Calculated properties

1. Ta3Mn4K3O17 (P3m1): r2SCAN meta-GGA site magnetic moment (max.) 2.46 Bohr magnetons, μ_0M_s 0.00 T, energy change from FM to the most stable non-FM ordering -12 meV per magnetic atom